DD-PBE0 on HSE06 geometries run on hexagonal BN, complex formed by an aluminum atom occupying a boron lattice site and nitrogen on the boron site (Al(B)–N(B)), at the measured lattice, charge +1, spin 1/2, about C1 symmetry, nucleus: N with 1 N at 1.34 Å, 1 B at 1.46 Å and 1 Al at 1.80 Å, 1.34 Å from the atom with the most spin finished: isotropic ¹⁴N hyperfine coupling a = 4.12 MHz, axial ¹⁴N hyperfine coupling b (A∥ = a + 2b) = 8.20 MHz, quadrupole coupling eQVzz/h of ¹⁴N = 5.43 MHz, net spin on the atom (in its Voronoi cell) = 0.146 electrons
PBEsol on HSE06 geometries run on 2H-AlN, complex formed by a lithium atom occupying an aluminum lattice site and a titanium atom occupying an aluminum lattice site (Li(Al)–Ti(Al)), charge 0, spin 1/2, about Cs symmetry, nucleus: N with 4 Al at 1.89 to 1.90 Å, 2.89 Å from the atom with the most spin finished: isotropic ¹⁴N hyperfine coupling a = 2.48 MHz, axial ¹⁴N hyperfine coupling b (A∥ = a + 2b) = 2.68 MHz, quadrupole coupling eQVzz/h of ¹⁴N = 0.23 MHz, net spin on the atom (in its Voronoi cell) = 0.050 electrons
DD-PBE0 on HSE06 geometries run on wurtzite GaN (space group P63mc), Ca on Ga's site, charge 0, spin 1/2, about Cs symmetry, nucleus: N with 4 Ga at 1.93 to 1.96 Å, 2.89 Å from the atom with the most spin, mean of 2 alike finished: isotropic ¹⁴N hyperfine coupling a = 3.36 MHz, axial ¹⁴N hyperfine coupling b (A∥ = a + 2b) = 3.61 MHz, quadrupole coupling eQVzz/h of ¹⁴N = 0.30 MHz, net spin on the atom (in its Voronoi cell) = 0.064 electrons
PBEsol on HSE06 geometries run on β-Si3N4, osmium atom occupying a silicon lattice site (Os(Si)), charge -1, spin 1/2, about Cs symmetry, nucleus: N with 3 Si at 1.72 to 1.75 Å, 4.55 Å from the atom with the most spin, mean of 2 alike finished: isotropic ¹⁴N hyperfine coupling a = 4.88 MHz, axial ¹⁴N hyperfine coupling b (A∥ = a + 2b) = 0.52 MHz, quadrupole coupling eQVzz/h of ¹⁴N = -2.14 MHz, net spin on the atom (in its Voronoi cell) = 0.011 electrons